DFT results

## In3AlP2Sb2 [C2]
PBEsol results
ΔE relative to the Cmm2 configuration: 5.988 meV/atom

## tetragonal ordered In0.25Ga0.75P0.5Sb0.5 [I-4m2]
WC results
remark: doubtful: it includes the strain energy of another functional's geometry
ΔE relative to the Cmm2 configuration: 12.40 meV/atom